Formula, Space group, Case, Functional, Remark, Result
intact O2 molecule in the interstitial space of amorphous In–Ga–Zn oxide (In/Ga/Zn = 1/3/6), -, "cavity-adjacent site, triplet η¹-O2 when q = 0, terminal O not metal-coordinated, bound O at r(Zn–O) = 2.43 Å, EC − EF = 0, relative to O2(g)", DD-PBE0, "a learned potential made the glass; not checked against measurements, and a related check on crystals missed; without dispersion; one site in one model", defect formation energy E^f[X^q] for q = 0 1.07 eV; defect formation energy E^f[X^q] for q = -1 0.03 eV; defect formation energy E^f[X^q] for q = -2 -0.84 eV
Ni(CH3NC(CH2)NCH3)(ads) on NiSi2(111) with outermost Si layer, -, -, RPBE//rev-vdW-DF2, "the same calculation in rev-vdW-DF2 missed its lab check; some starts fell apart, so it may be short-lived", "ΔEf [Ni(s), CH4(g), NH3(g), H2(g) reference] 5.48 eV"
the gas-phase dissociative electron attachment e⁻ + MnS2 → MnS⁻ + S, -, -, PBE0-D3(BJ)//ωB97X-D3(BJ), not checked against measurements; a ground state's spin is unsure, thermodynamic threshold (T = 0 K) 1.17 eV
diamond cubic Si, Fd-3m, "Sn on Si's site next to interstitial Si, charge +1, spin 1/2, about Cs symmetry, nucleus: Sn with 5 Si at 2.52 to 2.68 Å, part of the defect, 2.68 Å from the atom with the most spin", DFT-HSE06, this charge is never the stable one, atomic spin population (Voronoi partitioning) 0.015 electrons; Np↑ − Np↓ in the atom's PAW sphere -0.005 electrons; d contribution to the site's PAW-sphere spin magnetisation 0.008 electrons; Nf↑ − Nf↓ in the atom's PAW sphere 0.001 electrons
HfN, Fm-3m, "H trapped at a vacancy of N, H next to 6 Hf", DFT-r2SCAN, not checked against measurements, ZPE-uncorrected E_bind(H_i–vacancy) with attraction taken as positive 1.66 eV; E_bind(H_i–vacancy) incl. ZPE (attraction positive) 1.80 eV
bare (10-10) facet of AlN, -, "etch step *AlCl2 + Cl2(g) → *AlCl2-Cl + Cl (on 1 Al and 1 N) (Cl2 splitting its Cl-Cl bond; once the site has reacted with 2 Cl2), cell area 0.93 nm²", r2SCAN+rVV10, the saddle covers only a later part of the step, ZPVE correction to the energy barrier measured from the first point of the pathway -0.02 eV; ZPE(TS) − ZPE(separated reactants) 0.02 eV
amorphous TiO2 surface bearing 4.1 OH groups per nm², -, "MoCl5 adsorbed on a full inhibitor layer of 3-hexyne (bound by hexyne + H* → C6H11*; 2.7 per nm²), less one molecule per cell,, supercell area of 1.46 nm²", transition-state theory on HSE06-D3(BJ)//r2SCAN+rVV10, not checked against measurements; one patch of a glass that a learned potential made; with estimated vibrations, Arrhenius parameter Ea of molecular desorption at 400 °C 1.43 eV; log10 k_des (k_des in s⁻¹) for desorption of the intact molecule at 250 °C 3.2; log10 k_des (k_des in s⁻¹) for desorption of the intact molecule at 400 °C 6.3; log10 k_des (k_des in s⁻¹) for desorption of the intact molecule at 550 °C 8.3
amorphous Al2O3 with 7.2 OH per nm², -, "MoOF4 adsorbed, 1.11 nm² cell", r2SCAN+rVV10, one patch of a glass that a learned potential made; the reference surface relaxed to a lower form; the slab has a lower form, "supercell dipole moment change due to adsorption, positive when the positive end points to the vacuum -0.60 e Å; ZPE correction to the adsorption energy 0.03 eV; harmonic ΔS of adsorption at 250 °C and 1 bar -183 J/(mol K)"